DFT results

DFT-LDA run on MoTiN in I-4m2, #119, -0.8% isotropic strain within the (001) plane finished: calculated band gap Eg = 0.00 eV
DFT (PBEsol) run on NbO2 in P42/mnm, #136, with the lattice vectors of VO2 finished: D(E) averaged from about 0.2 eV below to about 0.2 eV above EF = 0.494 states/eV per atom
r2SCAN meta-GGA run on GaAl6As7 in R3m (remark: doubtful: it includes the strain energy of another functional's geometry) finished: E_form = -0.60 eV per atom
DFT-LDA run on GeSn5N8 in F-43m, #216, +3% axial strain in the [001] direction (remark: doubtful) finished: directionally averaged hole effective mass (harmonic mean) = 0.763 m0
DFT (PBEsol) run on ZrFe2Si2 in I4/mmm, #139 finished: mean atomic volume = 13.4 Å3/atom
SevenNet-l3i5 (machine-learned potential) run on LaGe2TaO6 in P4/mmm (remark: without LO-TO splitting) finished: highest optical phonon frequency at Γ = 781 cm⁻¹
DFT (PBE) run on VReS4 in P-6m2, #187 (remark: doubtful: it includes the strain energy of another functional's geometry) finished: E_form = -0.57 eV per atom
DFT (PBE) run on HgSnNAs in P3m1 (remark: without LO-TO splitting) finished: highest optical phonon frequency at Γ = 520 cm⁻¹
HSE06@PBE run on In2AlN3 in Imm2 finished: calculated smallest valence-to-conduction band gap at the same k-point = 1.576 eV
DFT-LDA run on Al3Ag in C2/m, #12, -0.8% isotropic strain within the (001) plane (remark: doubtful: the k-mesh, or the interpolation on it, may be too coarse) finished: D(E) averaged from about 0.2 eV below to about 0.2 eV above EF = 0.322 states/eV per atom
DFT-LDA run on CoCuIn in P3m1, -0.5% biaxial strain in the (0001) plane finished: mean atomic volume = 13.1 Å3/atom
DFT (PBEsol) run on NiAs-type PtSb, starting from the P63/mmc structure finished: C13 = 104.5 GPa, C33 = 262.3 GPa, C44 = 29.83 GPa, Poisson's ratio (Hill) = 0.385, polycrystalline longitudinal sound velocity = 3.854 km s⁻¹, transverse elastic wave velocity in the polycrystal = 1.667 km s⁻¹